| compound | symmetry | system | theory | remark | result |
|---|---|---|---|---|---|
| Pt₃Ir₃V₂ | P-6m2, #187 | iron dopant on a vanadium site (site 2 of 2), 1 out of 6 | MS1 | doubtful: the cells may be in different spin or electronic states, so their differences needn't come from the stated change | density of states within about 0.4 eV of the Fermi level 0.708 states/eV per atom |
| Al₃Ag₅ | Cm, #8 | neutral hydrogen at an interstitial site, supercell size: 32 atoms | DFT-r2SCAN | - | density of states within about 0.4 eV of the Fermi level 0.219 states/eV per atom |
| Ta₇YSe₄ | Imm2, #44 | distant dopant pair | HSE12 | - | density of states within about 0.4 eV of the Fermi level 0.281 states/eV per atom |
| NiPd₃Se₄ | P4₂/m, #84 | neutral selenium monovacancy, supercell size: 32 atoms | DFT-PBEsol | doubtful: the average over energy may be far from the value at the Fermi level itself, and can even change the other way | density of states within about 0.4 eV of the Fermi level 0.385 states/eV per atom |
| CoRh₅Mo₂ | Amm2, #38 | - | DFT-r2SCAN | - | density of states within about 0.4 eV of the Fermi level 0.671 states/eV per atom; spin polarisation near the Fermi level 1.15 %; largest spin moment on one atom 1.642 μB |
| Zr₆HfMg | P4/mmm, #123 | yttrium dopant on a zirconium site (next to 4 Hf and 8 Zr), 1 out of 24 | N12 | - | density of states within about 0.4 eV of the Fermi level 1.248 states/eV per atom |
| NbW3Mo8 | Cmmm | - | DFT-HSE06 | - | density of states within about 0.4 eV of the Fermi level 0.418 states/eV per atom |
| CaSr₇Sb₂As₂ | Immm, #71 | dopants on nearby sites | HSE12 | - | density of states within about 0.4 eV of the Fermi level 0.384 states/eV per atom |